Calculations on an In–Mg defect pair (In(Ga)–Mg(Ga)) in monoclinic Ga2O3 (charge +1, spin 1, on the Ga site with 6 O at a mean 2.00 Å and the Ga site with 6 O at a mean 2.00 Å, about C1 symmetry) with r²SCAN on HSE06 geometries yield a total spin-up minus spin-down population of the Ga atoms of -0.04 electrons, a total spin-up minus spin-down population of the In atoms of 0.00 electrons, a total spin-up minus spin-down population of the Mg atoms of -0.01 electrons and a total spin-up minus spin-down population of the O atoms of 2.05 electrons.